Within r2SCAN, Hf₂SO (P6̄m2) is found to have a cell volume per atom of 14.3 A^3/atom.
A two-dimensional crystal of ZrNBr (two layers, turned 180°, Br over Br) was studied in PBE+D3(BJ), where its calculated band gap equals 1.56 eV.
MoFe (P4/nmm) (2 + 2 superlattice) was studied in EAM (force field) (remark: not the ground state), where its cell volume per atom equals 13.7 A^3/atom.
Within PBEsol+D3, a two-dimensional crystal of InBiSeTe₂ (two layers, turned 180°, Te over In) is found to have a calculated band gap of 0.22 eV.
Fe₄Sb₂TeSe (P6̄m2) (1 + 1 superlattice) was studied in PBEsol, where its enthalpy of formation equals -0.02 eV/atom.
GaAlHgS₄ (P2) (2 + 2 superlattice) was studied in PBEsol, where its density equals 4.554 g/cc, its mean nearest-neighbour distance equals 2.310 Å, its lattice constant a equals 5.510 Å, its lattice parameter b equals 10.22 Å, its unit-cell edge length c equals 5.513 Å and its β angle of the conventional unit cell equals 90.00 degrees.
GaInNAs (Pm) (1 + 1 superlattice) was studied in LAK, where its cell volume per atom equals 19.9 A^3/atom.
NbO₂F (P4/mmm) was studied in SevenNet-l3i5 (machine-learned potential), where its cell volume per atom equals 15.9 A^3/atom.
Within LDA, a two-dimensional crystal of PtSSe (two layers, turned 180°, Se over Se) (remark: doubtful) is found to have an ionization energy of 5.80 eV.
NbTaLiNaO₆ (R3) (2 + 2 superlattice) was studied in MS2 (remark: doubtful: it includes the strain energy of another functional's geometry), where its enthalpy of formation equals -2.73 eV/atom.
Within SCAN, PtPdSi2 (Pmc21) (remark: doubtful: it includes the strain energy of another functional's geometry) is found to have an enthalpy of formation of -0.69 eV/atom.
Nb₄Ta₂C₃N₃ (Pc) (2 + 2 superlattice) was studied in MACE-MPA-0 (machine-learned potential), where its enthalpy of formation equals -0.62 eV/atom.
Within RPBE, TiNbSiGe (Pmm2) is found to have a density of states N(E) averaged over approximately E_F ± 0.4 eV of 0.592 states/eV per atom.
Within optB88-vdW, HgCdSe₂ (P3m1) (2 + 2 superlattice) is found to have a calculated band gap of 0.00 eV.
Within HSE06@PBE, a two-dimensional crystal of Bi₂SeTe₂ (two layers, turned 180°, Te over Se) is found to have a calculated band gap of 1.00 eV.
c-HfO₂ was studied in mBJ, where its calculated band gap equals 5.79 eV. In the lab, HfO2 (amorphous) shows a band gap of 5.7 eV (electron energy loss spectroscopy).